a-InGaZnO4 cooled at a rate of 3 × 10¹² K/s, O atom (bonded to 1 Ga and 2 Zn; 3.34 Å from the defect) at interstitial H (charge +1; as a hydroxyl; nearest metals Zn at 2.4 Å, Zn at 2.4 Å, In at 2.6 Å, Zn at 2.7 Å and In at 2.9 Å) by HSE06 on r2SCAN geometries (remark: such values missed their lab check; a learned potential made the glass) -> ¹⁷O QCC (C_Q) 5.29 MHz